Sc3WO7 (space group C2) (no spin) was studied in DFT (r2SCAN), where its enthalpy of formation equals -3.27 eV/atom.
Within DFT (r2SCAN), HoNiIr (space group Imma) is found to have an enthalpy of formation of -0.74 eV/atom.
Within SCAN, Hg$_{2}$BeTe$_{3}$ (space group Cmc2$_{1}$) is found to have an enthalpy of formation of -0.23 eV/atom.
Al$_{4}$Zr$_{16}$CN$_{12}$ (space group P6$_{3}$mc) (non-spin-polarized) was studied in DFT (r2SCAN), where its enthalpy of formation equals -1.50 eV/atom.
Within DFT (r2SCAN), HgGe$_{2}$O$_{5}$ (space group P-1) is found to have an enthalpy of formation of -1.43 eV/atom.
Within DFT (r2SCAN), Cu2ZrSn (space group Fm-3m) is found to have an enthalpy of formation of -0.17 eV/atom.
Hf$_{2}$TcAl (space group P4/mmm) was studied in DFT (r2SCAN), where its enthalpy of formation equals -0.55 eV/atom.
Within r2SCAN+rVV10, SrMg$_{4}$Pd$_{2}$ (space group P4$_{2}$/mnm) is found to have an enthalpy of formation of -0.45 eV/atom.
Within r2SCAN+rVV10, RhRu$_{11}$O$_{48}$ (space group C2) is found to have an enthalpy of formation of -0.62 eV/atom.
Ca$_{2}$ZrO$_{4}$ (space group Pbam) was studied in PBE0, where its enthalpy of formation equals -3.33 eV/atom.
Ti$_{3}$TaC$_{2}$N$_{2}$ (space group R-3m) was studied in DFT (r2SCAN), where its enthalpy of formation equals -1.41 eV/atom.
Within r2SCAN+U, Ca$_{8}$La$_{8}$MnFe$_{8}$Sn$_{7}$O$_{48}$ (space group P1) is found to have an enthalpy of formation of -2.69 eV/atom.
Mg$_{7}$Hg$_{4}$Zn$_{4}$GeS$_{16}$ (space group I-4) was studied in r2SCANh, where its enthalpy of formation equals -1.02 eV/atom.
zeta-Ti$_{4}$N$_{3}$ was studied in r2SCAN+rVV10, where its enthalpy of formation equals -1.82 eV/atom.
Within DFT (r2SCAN), Fe$_{3}$CoB$_{4}$ (space group Amm2) is found to have an enthalpy of formation of -0.25 eV/atom.
Within DFT (r2SCAN), Li$_{2}$BaGa$_{3}$ (space group Cmcm) is found to have an enthalpy of formation of -0.41 eV/atom.
PdAlSn (space group F-43m) was studied in DFT (r2SCAN), where its enthalpy of formation equals -0.49 eV/atom.
Tb$_{5}$Ni$_{2}$Bi (space group I4/mcm) was studied in DFT (r2SCAN), where its enthalpy of formation equals -0.51 eV/atom.
BiIn24Al7N32 (space group P1) was studied in r2SCANh, where its enthalpy of formation equals -0.35 eV/atom.
Within r2SCAN+U+rVV10, NiNb$_{2}$O$_{6}$ (space group C2/c) is found to have an enthalpy of formation of -2.45 eV/atom.
face-centered cubic Pb was studied in r2SCAN+rVV10, where its enthalpy of formation equals 0.00 eV/atom.
Nd$_{5}$As$_{2}$O$_{10}$Cl (space group C2/m) was studied in r2SCAN+rVV10, where its enthalpy of formation equals -3.11 eV/atom.
In the lab, Mo9O26 (phase not stated) shows a formation enthalpy of -6531 kJ/mol. monoclinic Mo$_{9}$O$_{26}$ (space group P2/c) was studied in hybrid DFT (HSE06), where its enthalpy of formation equals -1.90 eV/atom.
Within r2SCAN+U, KGe$_{2}$V$_{3}$O$_{9}$ (space group P6$_{3}$/mmc) is found to have an enthalpy of formation of -2.28 eV/atom.
Fe$_{3}$GaGe$_{2}$ (space group P6/mmm) was studied in DFT (r2SCAN), where its enthalpy of formation equals -0.08 eV/atom.
Within DFT (r2SCAN), Y$_{31}$RuAg$_{32}$ (space group Im-3m) is found to have an enthalpy of formation of -0.30 eV/atom.
Ba7MgW8O32 (space group P1) (no spin) was studied in B3LYP, where its enthalpy of formation equals -2.85 eV/atom.
ordered CdTe$_{0.5}$Se$_{0.5}$ (space group I-42d) was studied in r2SCAN+rVV10, where its enthalpy of formation equals -0.62 eV/atom.
Within DFT (r2SCAN), HfRe$_{2}$ (space group P6$_{3}$/mmc) is found to have an enthalpy of formation of -0.45 eV/atom.
Within DFT (r2SCAN), Pr4Ni3Zn (space group Pmm2) is found to have an enthalpy of formation of -0.24 eV/atom.
ZrTaNi6 (space group Pmma) was studied in DFT (r2SCAN), where its enthalpy of formation equals -0.38 eV/atom.
In$_{12}$OsV$_{3}$O$_{28}$ (space group Imm2) was studied in DFT (r2SCAN), where its enthalpy of formation equals -1.91 eV/atom.